1. W(110) with adsorbed WI4: rev-vdW-DF2 (remark: some starts fell apart, so it may be short-lived) shortest adsorbate-surface W-W bond length 2.52 angstrom, smallest bond length between I of the adsorbate and W of the surface 2.85 angstrom, longest tungsten-iodine bond length in the adsorbate 3.06 angstrom